Computed values

## monoclinic HfO2 (P21/c), W on Hf's site next to interstitial H, charge 0, spin 1/2, about C1 symmetry, nucleus: Hf with 7 O at 2.04 to 2.26 Å, 3.34 Å from the atom with the most spin
HSE results
net spin on the atom (in its Voronoi cell): 0.005 electrons
net d spin on the atom (in its PAW sphere): 0.005 electrons

## zincblende SiGe, Cr in an interstitial position, an ordered alloy, charge +1, spin 5/2, about Td symmetry, nucleus: Si with 4 Ge at 2.39 to 2.47 Å and 1 Cr at 2.51 Å, 2.51 Å from the atom with the most spin, mean of 4 alike
PBEsol on HSE06 geometries results
net spin on the atom (in its Voronoi cell): 0.109 electrons

## carbon (Fd-3m), substitutional Mo dopant, charge +1, spin 1/2, about C2v symmetry, nucleus: C with 4 C at 1.52 to 1.55 Å, 3.91 Å from the atom with the most spin, mean of 4 alike
r2SCAN on HSE06 geometries results
net spin on the atom (in its Voronoi cell): 0.003 electrons

## rutile stannic oxide, Cr replacing Sn, charge +2, spin 1, about C2v symmetry, nucleus: Sn with 6 O at 2.02 to 2.21 Å, 4.08 Å from the atom with the most spin, mean of 2 alike
DD-PBE0 on HSE06 geometries results
net spin on the atom (in its Voronoi cell): -0.006 electrons

## hexagonal lanthana (P-3m1), H in an interstitial position complexed with a missing O atom, charge -3, spin 1, on the O site with 4 La at a mean 2.39 Å, about C3v symmetry, nucleus: La with 6 O at 2.41 to 2.87 Å, 3.71 Å from the atom with the most spin
DD-PBE0 on HSE06 geometries results
remark: not fully relaxed
net spin on the atom (in its Voronoi cell): 0.124 electrons

## HZO (Pc), Y replacing Zr complexed with La replacing Zr, polar orthorhombic phase, Hf and Zr in alternate (001) planes, charge -1, spin 1/2, about C1 symmetry, nucleus: Y with 8 O at 2.14 to 2.92 Å, part of the defect, 2.23 Å from the atom with the most spin
r2SCAN on HSE06 geometries results
remark: this charge is never the stable one
net spin on the atom (in its Voronoi cell): -0.006 electrons

## germanium-I, substitutional Co dopant, at the measured lattice, charge -2, spin 3/2, about Td symmetry, nucleus: Ge with 4 Ge at 2.44 to 2.46 Å, 3.97 Å from the atom with the most spin, mean of 12 alike
DD-PBE0 on HSE06 geometries results
net spin on the atom (in its Voronoi cell): 0.021 electrons

## cubic yttria (Ia-3), N replacing O complexed with F replacing O, charge -1, spin 1/2, about C1 symmetry, nucleus: Y with 5 O at 2.22 to 2.35 Å and 1 F at 2.43 Å, 4.02 Å from the atom with the most spin
HSE results
remark: this charge is never the stable one
net spin on the atom (in its Voronoi cell): 0.133 electrons
net s spin on the atom (in its PAW sphere): 0.007 electrons
net p spin on the atom (in its PAW sphere): 0.026 electrons
net d spin on the atom (in its PAW sphere): 0.057 electrons
net f spin on the atom (in its PAW sphere): 0.005 electrons

## zincblende gallium(III) arsenide, missing As atom complexed with Si replacing As, charge +1, spin 1/2, about Cs symmetry, nucleus: Ga with 3 As at 2.45 to 2.46 Å, with the most spin
r2SCAN on HSE06 geometries results
remark: this charge is never the stable one
net spin on the atom (in its Voronoi cell): 0.389 electrons

## 4H-silicon carbide, Pt in an interstitial position, 4H polytype, charge +1, spin 1/2, about C1 symmetry, nucleus: Si with 4 C at 1.85 to 1.93 Å and 1 Pt at 2.53 Å, 1.87 Å from the atom with the most spin
DD-PBE0 on HSE06 geometries results
net spin on the atom (in its Voronoi cell): 0.012 electrons

## wurtzite GaN (P63mc), Ca on Ga's site next to Sn on Ga's site, charge +1, spin 1/2, about C1 symmetry, nucleus: Sn with 4 N at 2.00 to 2.05 Å, part of the defect, 4.9 Å from the atom with the most spin
r2SCAN on HSE06 geometries results
net spin on the atom (in its Voronoi cell): 0.000 electrons

## baddeleyite (zirconium dioxide), La replacing Zr complexed with Cl replacing O, charge -1, spin 1/2, on the O site with 3 Zr at a mean 2.09 Å, about C1 symmetry, nucleus: Zr with 7 O at 2.05 to 2.28 Å, 5.57 Å from the atom with the most spin
HSE results
net spin on the atom (in its Voronoi cell): 0.004 electrons
net s spin on the atom (in its PAW sphere): 0.001 electrons
net d spin on the atom (in its PAW sphere): 0.003 electrons